Simulation summary

At the r2SCAN meta-GGA level, neutral antisite Pt on the Pd sublattice (site 3 of 3) in PdPtGe (space group P1, no. 1) (27-atom cell, from the pure elements) shows a formation enthalpy of 0.2 eV.
At the PET-OMat-S (machine-learned potential) level, the neutral Pb self-interstitial in macedonite (PbTiO3) (30-atom cell, from the pure elements) (remark: doubtful: it relaxed to a cell whose proportions differ from the given one's by over 8%) shows a formation enthalpy of 6.0 eV.
According to rVV10, a neutral Sb-on-Te antisite (site 1 of 4) in SnGeSb4Te8 (space group C2/m) (42-atom cell, from the pure elements) has a formation enthalpy of 0.5 eV.
At the PET-OMAD-S (machine-learned potential) level, a neutral Mo monovacancy (site 4 of 5) in WMo7N8 (space group Cm, no. 8) (32-atom cell, from the pure elements) shows a formation enthalpy of 1.4 eV.
At the MACE-MPA-0 (machine-learned potential) level, a neutral Mo monovacancy (site 1 of 2) in Ta2Mo2SSe7 (space group P3m1, no. 156) (36-atom cell, from the pure elements) (remark: doubtful: it includes the strain energy of another functional's geometry) shows a formation enthalpy of 3.8 eV.
According to DFT-LDA, a neutral S vacancy (6-fold site) in BiScSTe2 (space group R3m) (30-atom cell, from the pure elements) (remark: doubtful: it includes the strain energy of another functional's geometry) has a formation enthalpy of 4.3 eV.
According to SevenNet-l3i5 (machine-learned potential), a neutral Ni vacancy in Zr2Ni (space group I4/mcm) (24-atom cell, Ni-rich) has a formation enthalpy of 1.7 eV.
According to WC, the neutral W self-interstitial in ReO3-type WO3 (32-atom cell, O-rich) (remark: doubtful: it includes the strain energy of another functional's geometry) has a formation enthalpy of 12.6 eV.
At the DFT (PBE) level, the neutral W self-interstitial in TaWS3Te (space group P3m1, no. 156) (24-atom cell, from the pure elements) (remark: doubtful: it includes the strain energy of another functional's geometry) shows a formation enthalpy of 1.1 eV.
At the MACE-MPA-0 (machine-learned potential) level, a neutral In monovacancy (next to 3 P and 1 Sb) in In4P3Sb (space group Amm2, no. 38) (32-atom cell, from the pure elements) shows a formation enthalpy of 1.7 eV.
At the PET-OMat-S (machine-learned potential) level, a neutral C monovacancy in Sn2CGe (space group P-4m2, no. 115) (32-atom cell, from the pure elements) shows a formation enthalpy of -1.6 eV.
At the r2SCAN meta-GGA level, a neutral Sn interstitial in SnSi3 (space group C2) (32-atom cell, Si-rich) shows a formation enthalpy of 1.3 eV.
At the SevenNet-l3i5+D3(BJ) (machine-learned potential) level, neutral C in an interstitial position in B20 CoSi (space group P2_13, no. 198) (32-atom cell, Co-rich) shows a formation enthalpy of 3.2 eV.
According to DFT (PBEsol), a neutral Se vacancy (4-fold site) in Ti3Se4 (space group P63/m) (28-atom cell, Se-rich) has a formation enthalpy of 4.0 eV.
According to DFT (PBE), neutral antisite Mg on the Se sublattice in kieserite-type MgH2SeO5 (36-atom cell, from the pure elements) has a formation enthalpy of 4.1 eV.
At the r2SCAN meta-GGA level, a neutral Zr monovacancy in ZrO2 (space group P4_2/nmc, no. 137) (48-atom cell, Zr-rich) shows a formation enthalpy of 17.0 eV.